Simulation summary

amorphous Ta2O5 with 4.7 OH per nm², reaction MoCl5 → MoCl4* + Cl* at a full inhibitor layer of aniline (bound by aniline + OH* → C6H6N* + H2O; 3.9 per nm²), less one molecule per cell,, 1.27 nm² cell by r²SCAN+rVV10 (remark: an unconfirmed saddle; one patch of a glass that a learned potential made; the slab has a lower form) -> net Bader charge of the reacting Ta atom at the TS 3.00 e, net Bader charge of the reacting O atom at the TS -1.22 e, net Bader charge of the reacting Mo atom at the TS 1.93 e, net Bader charge of the reacting Cl atom at the TS -0.65 e